Computed values

regular Si-Si bond with added 2 H near the interface of nitrided SiO2 on Si(001), at a depth of 1.2 Å in the Si from interface 1 by r2SCAN (remark: one site in one model; not checked against measurements) -> binding energy (positive if bound) relative to 2 separate atoms of interstitial H 8.6 Å into the Si (Fermi level at the VBM of Si) 2.36 eV, binding energy (positive if bound) relative to 2 separate atoms of interstitial H 8.6 Å into the Si (Fermi level at mid-gap of Si) 3.11 eV, binding energy (positive if bound) relative to 2 separate atoms of interstitial H 8.6 Å into the Si (Fermi level at the CBM of Si) 3.12 eV